First-principles data

- ordered Nb0.5Ta0.5 (Pm-3m): PBE D(E) averaged from about 0.2 eV below to about 0.2 eV above E_F 1.504 states/eV per atom, ⟨v_F⟩ 5.250 10⁵ m/s, Hill shear modulus 49.25 GPa, modulus of elasticity (Hill average) 135.6 GPa, stiffness matrix element C11 254.1 GPa, stiffness matrix element C12 147.1 GPa
- fcc Ta: PBE D(E) averaged from about 0.2 eV below to about 0.2 eV above E_F 1.227 states/eV per atom, ⟨v_F⟩ 5.526 10⁵ m/s, energy per atom referenced to the P42/mnm structure 238.7 meV atom⁻¹